rev-vdW-DF2 gives SiHCl* -> SiCl* + H* on PtSi(011) with Si termination, in the b < a < c setting (remark: this method missed its lab check) a reaction barrier measured from the adsorbed reactant of 0.46 eV.
PBEsol ΔSCF on r2SCAN geometries predicts that the O_{Ge} defect in α-Ge (at the measured lattice, charge -2, atom: Ge with 4 Ge at 2.48 to 3.19 Å and 1 O at 3.01 Å, 2.0 Å from the defect) (remark: such values missed their lab check; one k-point can split like atoms by about 0.3 eV; less sure, as charge may have moved towards the hole; it made Ge-O's shifts about four times too small) has a Ge 2p core-level shift relative to the perfect crystal of -1.04 eV.
optB88-vdW//rev-vdW-DF2 gives decomposition of surface-bound SiHOH to SiOH* and H* on Ru/Si-terminated CsCl-type RuSi (110) (remark: not checked against measurements) a surface reaction energy ΔE, each adsorbate in its own cell of -0.08 eV.
transition-state theory on optB88-vdW//r2SCAN+rVV10 gives the reaction O-H* + Hf(NMe2)4 → O-Hf(NMe2)3* + HNMe2 (Hf(NMe2)4 = tetrakis(dimethylamido)hafnium) at a full inhibitor layer of bis(dimethylamino)dimethylsilane (bound by SiMe2(NMe2)2 + H* → SiC4H12N* + C2H7N; 2.0 per nm²), less one molecule per cell, on β-Si3N4(0001) surface terminated with 6.0 OH nm⁻² and 6.0 NH nm⁻² (in-plane cell area 1.50 nm², pressure of the gas 10 Pa) (remark: not checked against measurements; an unconfirmed saddle; the separated products may be too high; the slab has a lower form; with estimated vibrations) a log10(net TOF / s⁻¹) at 150 °C, without competing reactions of 4.1, a log10(net TOF / s⁻¹) at 250 °C, without competing reactions of 4.1 and a log10(net TOF / s⁻¹) at 350 °C, without competing reactions of 4.0.
rev-vdW-DF2 predicts that the NO(a) → N(a) + O(a) dissociation step on the Ni/Si-terminated NiSi(111) facet has a N-O bond length in the transition state (breaking bond) of 1.80 Å, a transition-state imaginary-mode wavenumber with immobile slab atoms, sign dropped of 468 cm⁻¹, a net Bader charge of the adsorbate at the transition state of -2.52 e and a ZPE(TS) − ZPE(reactant state) of -0.04 eV.
LC-ωPBE-D3(BJ)/SMD//B3LYP-D4 predicts that the aqueous cleavage of the Si-H bond of Si-H on the dimer of a nine-atom cage cut from Si(100) and capped with H (a cluster model of silicon) by HF2⁻ (1 M etchant, 3 more waters treated explicitly, direct channel with no intermediate adduct, distinct from the lowest-lying path found) (remark: this method missed its lab check) has a Gibbs energy of activation at 25 °C taken as the largest increase from the reactants or any preceding minimum of 130.9 kJ mol⁻¹.
harmonic transition-state theory on r2SCAN+rVV10//rev-vdW-DF2 predicts that the elementary step Al(CH3)3F* + * → Al(CH3)3* + F* on Al3Ta(110) with Al termination (remark: the same calculation in rev-vdW-DF2 missed its lab check on barriers; only an estimate, as no saddle converged) has a base-10 logarithm of the forward reaction rate constant in s⁻¹ at 200 °C of 5.0, a base-10 logarithm of the forward reaction rate constant in s⁻¹ at 300 °C of 6.4, a base-10 logarithm of the forward reaction rate constant in s⁻¹ at 400 °C of 7.3 and a log₁₀(k_−1/s⁻¹), reverse step, per site with θ = 1 for each reacting adsorbate, T = 300 °C of 6.5.
RPBE on r2SCAN+rVV10 geometries predicts that isolated K atom on a suspended pristine 1T-ZrS2 monolayer (remark: the same calculation in r2SCAN+rVV10 missed its lab check; may not be converged) has a saddle-point energy for passing through, measured from the free-atom limit of 3.02 eV.
DFT-HSE06 gives substitutional H on the Se site in freestanding 2H-MoSe2 monolayer (remark: such sites, shapes and spins missed their lab check) a total spin moment, charge state +1 of 0.0 μB, a separation between the H atom and its closest neighbour, Mo, for q = +1 of 2.04 Å, a Bader net charge on hydrogen in charge state +1 of -0.43 e, a total spin moment, charge state 0 of 1 μB, a separation between the H atom and its closest neighbour, Mo, for q = 0 of 1.91 Å and a Bader net charge on hydrogen in charge state 0 of -0.40 e.
PBE0-D3(BJ)/SMD//B3LYP-D4 with no outer waters predicts that the aqueous equilibrium [MoO3(OH)]⁻ + C2H5NO2 ⇌ [MoO3(C2H4NO2)]⁻ + H2O (ligand, in any protonation state: acetohydroxamate) (remark: not checked against measurements, and ωB97M-V/SMD's mean absolute error on binding constants is 8.1 log units) has a logarithm of the equilibrium constant (log_10 K) at 25 °C of 2.0.
r2SCAN on r2SCAN+rVV10 geometries predicts that a C atom (bonded to 3 H and N; one of 3 alike) of gaseous (tert-butylimido)tris(ethylmethylamido)tantalum (Ta(NtBu)(NEtMe)3) (isolated molecule) has a Bader charge on C in the ground state of 0.36 e, a Bader charge on C in the core-hole state, including the charge of the hole of -0.73 e and a full span of initial-state C 1s XPS shifts within the set of like atoms (highest − lowest) of 0.33 eV.
PBE0-D3(BJ)//ωB97X-D3(BJ) gives the gas-phase ion-pair formation e⁻ + SH(NMe2) → SH⁻ + NMe2⁺ + e⁻ (remark: not checked against measurements; a ground state's spin is unsure; the ion is taken intact, though it has a lower isomer) a thermochemical reaction threshold ΔE(0 K) of 8.93 eV.
r2SCAN+SOC gives Tl2Mg5 (space group #72) (r2SCAN-relaxed structure, c < a < b) a G/A (ballistic) across (001) of 0.394 ×10¹⁵ S/m², a G/A (ballistic) across (100) of 0.383 ×10¹⁵ S/m², a G/A (ballistic) across (010) of 0.428 ×10¹⁵ S/m², a G/A (ballistic) across (110) of 0.419 ×10¹⁵ S/m², a G/A (ballistic) across (101) of 0.418 ×10¹⁵ S/m² and a G/A (ballistic) across (011) of 0.406 ×10¹⁵ S/m².
LAK with a full core hole on r2SCAN geometries predicts that an O atom (of a hydroxyl; neighbours Zn at 2.12 Å (which has 4 O), In at 2.17 Å (5 O), In at 2.21 Å (6 O); H at 0.986 Å; 0.99 Å from the defect) at interstitial H (charge +1; as a hydroxyl; nearest metals In at 2.5 Å, Zn at 2.6 Å, In at 2.6 Å, Zn at 2.7 Å and Ga at 2.9 Å) in amorphous InGaZnO4 of low density (5.53 g/cm³) (1 eV broadening, energy scale calibrated to ZnO's measured peak) (remark: not checked against measurements; a learned potential made the glass; includes a lasting rearrangement of the glass) has an O K-edge peak absorption cross section (single peak) of 1.23 Mb.
LAK on r2SCAN geometries gives an O atom (bonded to 4 In; 2.80 Å from the defect) at interstitial H (charge -1; as H on metal; nearest metals Zn at 1.8 Å, In at 1.9 Å, Zn at 2.0 Å, Zn at 3.0 Å and In at 3.1 Å) in amorphous In-Zn-O with In:Zn = 1:1 (remark: such values missed their lab check; a learned potential made the glass; it may ionize in a larger cell; usually not the lowest form at this charge) a ¹⁷O NMR quadrupolar coupling parameter C_Q of -1.97 MHz.
TASK gives a Ga dangling bond (backed by three N) with added Cl near the interface of SiO2 on the polar faces of GaN (0.7 Å deep in GaN, interface 1, Ga-face (0001) GaN/SiO2) (remark: one site in one model; one charge is only metastable; a lower structure may be missing; the passivant also bonds to other atoms; the same calculation in HSE06 missed its lab check) a +1/0 trap level above the GaN valence band edge of -0.60 eV.
DD-RSH-CAM predicts that the C_{Al} defect in rhombohedral AlLaO3 has a r_min(C–O), charge state q = +1 of 1.27 Å, a distance of the C atom from the lattice site, charge +1 of 0.95 Å, a r_min(C–O), charge state q = 0 of 1.36 Å, a distance of the C atom from the lattice site, charge 0 of 0.77 Å, a r_min(C–O), charge state q = -1 of 1.29 Å and a distance of the C atom from the lattice site, charge -1 of 1.55 Å.
DD-r2SCAN gives the O_{i}-H_{i} complex in bixbyite In2O3 (space group #206) (lowest formation energy configuration for each q) (remark: not checked against measurements) a minimum eigenvalue of the elastic dipole tensor P(q = +1), electron chemical potential at the VBM (positive for a defect that expands the host) of 10.0 eV, an elastic dipole tensor, middle principal component, q = +1, E_F at VBM, positive if the defect expands the lattice of 12.7 eV and a highest principal component of the elastic dipole tensor, P_max (charge state +1, Fermi level at the valence band maximum, positive for expansion of the host) of 15.9 eV.
optB88-vdW//rev-vdW-DF2 gives the decomposition of surface-bound SiF2 to surface-bound SiF and fluorine adatom on W(110) (remark: the same calculation in rev-vdW-DF2 missed its lab check) a reaction barrier measured from the adsorbed reactant of 0.19 eV and an E_a,app (from the gas-phase reactant) of -2.22 eV.
RPBE-D3//r2SCAN+rVV10 predicts that NH3 adsorbed on AlN(10-10), with one NH2 on each top Al and one H on each top N (coverage 1.08 per nm², intact) (remark: not checked against measurements) has an adsorbate binding energy E_b (more negative = stronger binding) of -0.34 eV.
HSE06-D3(BJ)//r2SCAN+rVV10 gives the reaction O-SiMe3* + NH2 → O-SiMe2(CH2)* + NH3 (hydrogen abstraction by a radical; following O-H* + SiMe3(NMe2) → O-SiMe3* + HNMe2; the grafted Si is bonded to one O of the surface) on hydroxylated (101) surface of α-cristobalite SiO2, 4.9 OH nm⁻², all single silanols (surface cell area 1.63 nm²) (remark: not checked against measurements) a pre-reaction adsorption energy, negative when bound of -0.46 eV, an energy of the separated products relative to the separated reactants of -0.34 eV, a pre-desorption reaction energy, from separated reactants to adsorbed products of -0.49 eV and a ΔE_des of the gaseous product of 0.15 eV.
LC-ωPBE-D3(BJ)/SMD//B3LYP-D4 with no outer waters gives the aqueous conversion of [Ta(C2H4NO2)(OH)4] (distorted octahedral, singlet, ligand bound by 1 O on N and 1 carbonyl O, protonated at amide N) to [Ta(C2H4NO2)(OH)4(H2O)] (pentagonal bipyramidal, singlet, ligand bound by 1 O on N and 1 carbonyl O, protonated at amide N) (balanced by liquid water; ligand, in any protonation state: acetohydroxamate) (remark: not checked against measurements) a ΔG° at 25 °C of 28.5 kJ mol⁻¹.
DFT (LDA) gives wurtzite Al0.75Sc0.25N:Zn (6.25% of cation sites) with compensating N vacancies (2.08% of N sites) (zero stress, single Al33Sc12Zn3N47 SQS, monodomain state) (remark: not checked against measurements) an elastic stiffness C11 of 300 GPa, an elastic stiffness C12 of 145 GPa, an elastic stiffness C13 of 126 GPa, an elastic stiffness C33 of 223 GPa and an elastic stiffness C44 of 89 GPa.
r2SCAN with HSE06 band edges predicts that the Cl_{i} defect in rhombohedral AlF3 (remark: a lower state may be missing; an unsure finite-size correction; the carriers may be the host's own; a charge may not be stable; the host's gap may be too narrow; the guest may have taken a host atom's site) has a (+3/+2) thermodynamic transition level above the valence band edge of 0.95 eV and a (+3/+2) thermodynamic transition level below the conduction band edge of 9.56 eV.